First-principles data

rutile GeO2 [P42/mnm], Si on Ge's site next to a vacancy of O, charge +1, spin 1/2, about C2v symmetry, nucleus: Ge with 6 O at 1.88 to 1.93 Å, 3.41 Å from the atom with the most spin | PBEsol on HSE06 geometries (remark: this charge is never the stable one; the isotropic part lacks core polarization) | isotropic ⁷³Ge hyperfine coupling a -50.8 MHz | axial ⁷³Ge hyperfine coupling b (A∥ = a + 2b) -1.33 MHz
zinc-blende Si0.5Ge0.5 [F-43m, No. 216], Zn substitutional on Si, an ordered alloy, charge 0, spin 1, about C3v symmetry, nucleus: Ge with 1 Zn at 2.37 Å and 3 Si at 2.39 Å, 3.99 Å from the atom with the most spin | PBEsol on HSE06 geometries (remark: probably depends on the cell's size; rough, as it's sensitive to the k-mesh; the isotropic part lacks core polarization) | isotropic ⁷³Ge hyperfine coupling a 1.85 MHz | axial ⁷³Ge hyperfine coupling b (A∥ = a + 2b) 0.31 MHz
diamond-cubic Ge [Fd-3m], In on Ge's site next to a vacancy of Ge, at the measured lattice, charge -2, spin 1/2, about C2h symmetry, nucleus: Ge with 4 Ge at 2.45 to 2.49 Å, 4.61 Å from the atom with the most spin, mean of 2 alike | r2SCAN on HSE06 geometries (remark: probably depends on the cell's size; sensitive to the k-mesh; the isotropic part lacks core polarization) | isotropic ⁷³Ge hyperfine coupling a 1.79 MHz | axial ⁷³Ge hyperfine coupling b (A∥ = a + 2b) 0.17 MHz